Cu4In3AlSe8 (P1) by r2SCAN+rVV10 -> formation energy -0.58 eV atom⁻¹
BaMg2O3 (Immm) by r2SCAN meta-GGA -> formation energy -2.85 eV atom⁻¹
inverse spinel Zn2SnO4 (Imma), gap: HSE06, wavelength: 589, thickness: 500 by r2SCAN meta-GGA -> calculated EP at the smallest direct gap 0.00 eV
Li4Ni3Mn3W2O16(010) surface (Cm) by r2SCAN+U -> E_ads (NH3, metal/metalloid ion site) -1.18 eV